Calculations on TcMn4Os3 (space group P-6m2) with r2SCAN meta-GGA yield a theoretical density of 13.48 g/cc, an energy of cohesion of 5.43 eV/atom and a density of states at the Fermi level of 0.86 per eV per atom.
With r2SCAN meta-GGA, we obtain for Be3Zn3P4 (space group Pm) a theoretical density of 3.60 g/cc, a ΔE vs. competing phases of 40 meV/atom and an energy of cohesion of 3.20 eV/atom.
Calculations on C3Mg2 (space group Pnnm) with r2SCAN meta-GGA yield a theoretical density of 2.24 g/cc and an energy of cohesion of 5.19 eV/atom. When it is measured, the density is 2.204 g/cm³ (X-ray).
Calculations on BiS4Te (space group P1) with r²SCAN+rVV10 yield a theoretical density of 4.50 g/cc, a ΔE vs. competing phases of 52 meV/atom, an energy of cohesion of 3.03 eV/atom and a density of states at the Fermi level of 0.02 per eV per atom.
With r²SCAN+rVV10, we obtain for Bi3Ni3Ti2 (space group P4/nmm) a theoretical density of 9.28 g/cc, a ΔE vs. competing phases of 103 meV/atom, an energy of cohesion of 4.23 eV/atom and a density of states at the Fermi level of 0.56 per eV per atom.
Calculations on Ag3O3Sc (space group P-3m1) with r2SCAN meta-GGA yield a theoretical density of 6.47 g/cc, a ΔE vs. competing phases of 39 meV/atom and an energy of cohesion of 4.47 eV/atom.
Calculations on ordered Sr0.2Ca0.8O (space group I4/m) with SCAN yield a theoretical density of 3.79 g/cc.
With r2SCAN meta-GGA, we obtain for Ir2Sc (space group R32) (NM calculation) a theoretical density of 14.36 g/cc, an energy of cohesion of 6.91 eV/atom and a density of states at the Fermi level of 0.54 per eV per atom.
With r2SCAN meta-GGA, we obtain for MgNi5Sc (space group P3m1) a theoretical density of 6.75 g/cc, a ΔE vs. competing phases of 19 meV/atom, an energy of cohesion of 4.45 eV/atom and a density of states at the Fermi level of 0.71 per eV per atom.
Calculations on N5U3 (space group P21/c) with r2SCAN meta-GGA yield a theoretical density of 11.36 g/cc, a ΔE vs. competing phases of -2 meV/atom and an energy of cohesion of 6.71 eV/atom.
Calculations on In3O4 (space group Cc) (NM calculation) with r2SCAN meta-GGA yield a theoretical density of 7.02 g/cc, an energy of cohesion of 4.37 eV/atom and a density of states at the Fermi level of 0.044 per eV per atom.
Calculations on ordered ZnTe0.5S0.5 (space group Cm) with r2SCAN meta-GGA yield a theoretical density of 5.08 g/cc, a ΔE vs. competing phases of 50 meV/atom and an energy of cohesion of 2.77 eV/atom.
Calculations on GaO2Ta (space group P21/m) with r2SCAN meta-GGA yield a theoretical density of 7.82 g/cc, a ΔE vs. competing phases of 56 meV/atom, an energy of cohesion of 6.27 eV/atom and a density of states at the Fermi level of 0.10 per eV per atom.
Calculations on Sr2HfS4 (space group P21/c) with r²SCAN+rVV10 yield a theoretical density of 4.43 g/cc, a ΔE vs. competing phases of 65 meV/atom and an energy of cohesion of 5.43 eV/atom.
With r²SCAN+U, we obtain for AlFe2O4 (space group Imma) a theoretical density of 4.70 g/cc and a ΔE vs. competing phases of 56 meV/atom.
With r2SCAN meta-GGA, we obtain for Ta3Mo2C4 (space group P-3m1) a theoretical density of 12.43 g/cc, an energy of cohesion of 7.76 eV/atom and a density of states at the Fermi level of 0.423 per eV per atom.
With r2SCAN meta-GGA, we obtain for CmCo2 (space group I41/amd) a theoretical density of 12.75 g/cc, a ΔE vs. competing phases of 12 meV/atom, an energy of cohesion of 4.46 eV/atom and a density of states at the Fermi level of 0.61 per eV per atom.
Calculations on Ni3PdSb3 (space group R-3m) with r²SCAN+rVV10 yield a theoretical density of 9.12 g/cc, a ΔE vs. competing phases of 42 meV/atom, an energy of cohesion of 4.19 eV/atom and a density of states at the Fermi level of 0.55 per eV per atom.
With r²SCAN+U, we obtain for Bi3O7W (space group P1) a theoretical density of 9.36 g/cc.
With r2SCAN meta-GGA, we obtain for CaIrLa2O6 (space group P21/m) a theoretical density of 6.87 g/cc, a ΔE vs. competing phases of 40 meV/atom, an energy of cohesion of 6.18 eV/atom and a density of states at the Fermi level of 0.12 per eV per atom.
With DFT (PBEsol), we obtain for Al6CuFe2Pd3 (space group P-3m1) a theoretical density of 6.99 g/cc, a ΔE vs. competing phases of 64 meV/atom and a density of states at the Fermi level of 0.32 per eV per atom.
Calculations on Li2O (space group P-62m) with r2SCAN meta-GGA yield a theoretical density of 2.21 g/cc, a ΔE vs. competing phases of 115 meV/atom and an energy of cohesion of 3.87 eV/atom. When Li2O (Fm-3m) is measured, the density is 2.013 g/cm³ (given as specific gravity) and the cohesive energy is 275.99 kcal/mol (single crystal, 0 K).
Calculations on Fe5SSi2 (space group P4/mmm) with r2SCAN meta-GGA yield a theoretical density of 6.50 g/cc, a ΔE vs. competing phases of 272 meV/atom, an energy of cohesion of 4.49 eV/atom and a density of states at the Fermi level of 0.53 per eV per atom.
Calculations on AuF7Ru (space group P21/c) with r²SCAN+rVV10 yield a theoretical density of 5.85 g/cc, a ΔE vs. competing phases of -1 meV/atom and an energy of cohesion of 3.50 eV/atom.